First-principles data

[DFT-HSE06] AlAsO4 [I41md]: computed bandgap energy = 2.9 eV
[r2SCAN+rVV10] Ba2ThSnO6 [C2/m]: computed bandgap energy = 4.8 eV
[DFT-r2SCAN] MoAsP [Cmc21]: computed bandgap energy = 0.0 eV
[HSE06+D3] AgPS3 [C2/m]: computed bandgap energy = 2.4 eV